DFT results

compound & symmetry & case & theory & remark & result \\
\hline
4H-SiC & P63mc & O on C's site next to P on C's site, in its lowest form at each charge & DD-r2SCAN & not checked against measurements & lowest eigenvalue of the elastic dipole tensor in charge state +1, with the Fermi level at the VBM (positive for lattice expansion) 6.2 eV; P2 (principal elastic dipole components ordered P1 ≤ P2 ≤ P3, positive = expansive), q = +1, EF = E_VBM 17.1 eV; largest principal value of the elastic dipole tensor in charge state +1 with the Fermi level at the VBM (positive for lattice expansion) 34.6 eV \\
corundum (aluminum oxide) & - & Vac_Al–Hᵢ pair, most stable geometry for each charge state & DD-r2SCAN & the spin is unsure; the supercell may bias an open shell's anisotropy; not checked against measurements & P_min (q = 0), lowest principal value of the elastic dipole tensor Pij (P > 0 for expansion) 1.4 eV; intermediate eigenvalue of the elastic dipole tensor in charge state 0 (positive for lattice expansion) 6.1 eV; largest principal value of the elastic dipole tensor in charge state 0 (positive for lattice expansion) 10.3 eV \\
orthorhombic hafnia & Pca2₁, No. 29 & point defect Mgᵢ, in the energetically most favorable arrangement on its migration route & r²SCAN & not checked against measurements & lowest eigenvalue of the elastic dipole tensor in charge state +2, with the Fermi level at the VBM (positive for lattice expansion) 13.4 eV; P2 (principal elastic dipole components ordered P1 ≤ P2 ≤ P3, positive = expansive), q = +2, EF = E_VBM 17.0 eV; largest principal value of the elastic dipole tensor in charge state +2 with the Fermi level at the VBM (positive for lattice expansion) 33.5 eV \\
InGaZnO4 & P2/m & Sn on In's site next to Zn on Ga's site, with its cations ordered, in its lowest form at each charge & r²SCAN & not checked against measurements & P_min (q = 0), lowest principal value of the elastic dipole tensor Pij (P > 0 for expansion) -0.4 eV; intermediate eigenvalue of the elastic dipole tensor in charge state 0 (positive for lattice expansion) 0.9 eV; largest principal value of the elastic dipole tensor in charge state 0 (positive for lattice expansion) 2.5 eV \\
silicon-I & - & point defect Geᵢ, in the energetically most favorable arrangement on its migration route & r²SCAN & a rival form or path lies close; this method missed its lab check & P_min (q = 0), lowest principal value of the elastic dipole tensor Pij (P > 0 for expansion) 4.2 eV; intermediate eigenvalue of the elastic dipole tensor in charge state 0 (positive for lattice expansion) 7.0 eV; largest principal value of the elastic dipole tensor in charge state 0 (positive for lattice expansion) 16.2 eV \\